Computed values

Q: What does scalar-relativistic CCSD(T) give for an isolated neutral Ru–In atom pair (lowest-energy state found, with respect to the isolated atoms) (remark: not checked against measurements)?
A: The interaction potential at an internuclear distance of 2 Å is 1.194 eV, the interaction potential at an internuclear distance of 2.2 Å is -0.959 eV and the interaction potential at an internuclear distance of 2.4 Å is -1.666 eV.